First-principles data

1. Nb<sub>6</sub>WRh (I4/mmm): r2SCAN meta-GGA electric field gradient V<sub>zz</sub> at W -30.5 ×10²¹ V/m², EFG asymmetry parameter η at the W site 0.00, electric field gradient V<sub>zz</sub> at Rh 1.82 ×10²¹ V/m², EFG asymmetry parameter η at the Rh site 0.00
2. Y<sub>3</sub>Mg<sub>3</sub>RhCuGa (P-6): r2SCAN meta-GGA electric field gradient V<sub>zz</sub> at Ga 3.34 ×10²¹ V/m², EFG asymmetry parameter η at the Ga site 0.00, Ga NQCC (absolute value) 13.8 MHz, position of the highest-frequency peak in the gallium NQR spectrum 6.91 MHz